With rev-vdW-DF2, we obtain for NH2 adsorbed on Rh(211) precovered with 2.8 CH2CHCH2 per nm² (1.07 nm² cell) a d(N_ads–Rh_surf), shortest of 2.07 angstrom and a d(N–H) in the adsorbate of 1.02 angstrom.